{"formula": "Ti₄ZnRh", "sg": "P4/nmm", "case": "P = 16 GPa", "xc": "DFT-PBEsol", "volume [Å³ per atom]": 13.9}